| Compound | Theory | Energy per unit interface area [J m⁻²] |
|---|---|---|
| InGaAs₂(110)/Bi interface | r²SCAN | 0.512 |
| GaSb(110)/Hf interface | r²SCAN | 0.132 |